First-principles data

Q: What does HSEsol give for neutral hafnium on the zirconium site (HfZr) in a sheet of Hf3Zr2Se10 (30 atoms/cell)?
A: The ionization energy is 6.04 eV.

Q: What does GGA-PBEsol give for the CdHg2SSe2(1 0 0) surface (space group Cmc2_1, No. 36) (thickness t = 6.4 Å)?
A: The ionization energy is 5.81 eV.